Simulation summary

We ran HSE06 ΔSCF on r2SCAN geometries on an O atom (neighbours Ga at 1.78 Å (which has 4 O), Ga at 1.89 Å (4 O), Zn at 1.93 Å (4 O); 3.51 Å from the defect) at an O vacancy holding one H (charge -1; as H on metal; the missing O was bonded to 2 In and 1 Zn; nearest metals In at 1.6 Å, In at 1.8 Å, Zn at 2.2 Å, Zn at 2.6 Å and In at 3.4 Å) in low-density amorphous structure of InGaZnO4 at 5.24 grams per cubic centimetre (remark: not checked against measurements; a learned potential made the glass; metals trap two of the electrons, and in HSE06 such forms are almost never as stable as charge +1; without the cell's charged background, about 0.2 eV higher per unit of positive charge) and found that its ΔEB(O 1s) with respect to the pristine-film O average is -0.10 eV.

We ran dielectric-dependent range-separated hybrid r2SCAN on freestanding 1T-HfSe2 monolayer with one Ni adatom (remark: the same atoms are lower as another defect; such values missed their lab check) and found that its (+1/0) CTL above the VBM is 0.71 eV, its donor ionization energy (+1/0) is 1.34 eV and its absolute (+1/0) transition level (vacuum level = 0) is -5.78 eV.

We ran rev-vdW-DF2//r2SCAN+rVV10 on XeF2/h-BN (freestanding monolayer) (not dissociated, surface concentration 0.74E14 cm-2) (remark: not checked against measurements; at best metastable, as a reacted form is lower in r2SCAN+rVV10) and found that its binding energy to the surface (negative if bound) is -0.23 eV.

When a Ga atom (bonded to 4 O; 3.38 Å from the defect) at an O vacancy holding one H (charge -1; as H on metal; the missing O was bonded to 2 Ga and 1 Zn; nearest metals Ga at 1.8 Å, Zn at 1.9 Å, Ga at 2.7 Å, Ga at 3.1 Å and Ga at 3.4 Å) in amorphous In-Ga-Zn-O (In:Ga:Zn = 1:1:4) is calculated with DFT-r2SCAN (remark: not checked against measurements; a learned potential made the glass; it may ionize in a larger cell; metals trap two of the electrons, and in HSE06 such forms are almost never as stable as charge +1; without the cell's charged background, about 0.2 eV higher per unit of positive charge; with the core hole its sign may differ), the ΔEB(Ga 1s, initial state) with respect to the pristine-film Ga average is 0.32 eV and the initial-state Ga 1s core-level binding energy shift relative to the same atom in the defect-free structure is -0.02 eV.

When Ga1 La1 Pd2 (space group Pnma, #62) (r²SCAN geometry, cell setting with c < b < a) is calculated with DFT-HSE06, the ρλ along the a axis at constant λ is 26.5 ×10⁻¹⁶ Ω m², the ρ₀λ product along b (constant mean free path approximation) is 19.6 ×10⁻¹⁶ Ω m², the ρ₀λ product along c (constant mean free path approximation) is 28.5 ×10⁻¹⁶ Ω m² and the resistivity scaling figure of merit ρλ (constant-λ approximation, from orientation-averaged σ) is 24.2 ×10⁻¹⁶ Ω m².

We ran rev-vdW-DF2 on the surface reaction AlH(CH3)2Br* + TiBr3* → Ti(CH3)Br3* + AlH(CH3)Br* on the Al-terminated γ-TiAl(110) surface (remark: this method puts whole depositions too far uphill; a bond is so stretched that an adsorbate may be little more than its pieces) and found that its reaction energy with each species adsorbed separately is -0.32 eV.

When the gas-phase dissociation CoCp(CO)(N2)⁻ → Co(CO)(N2)⁻ + Cp is calculated with ωB97M-V//ωB97X-D3(BJ) (remark: not checked against measurements; the double hybrid and the other functionals disagree; spin-contaminated; the ion is at best metastable), the ΔE_diss(0 K) is 3.11 eV.

We ran harmonic transition-state theory on rev-vdW-DF2 on the reaction CH2NC(CH3)NC* → CH3CNCH2* + CN* on Ni-terminated δ-Ni2Si(100) (axes b < a < c) (remark: this method missed its lab check on barriers) and found that its decadic logarithm of the forward rate coefficient in s⁻¹ at 200 °C is 6.5, its decadic logarithm of the forward rate coefficient in s⁻¹ at 300 °C is 7.7, its decadic logarithm of the forward rate coefficient in s⁻¹ at 400 °C is 8.5 and its log10 of the reverse rate coefficient in s⁻¹ per surface site at 300 °C, for unit coverages of the reacting species is 2.7.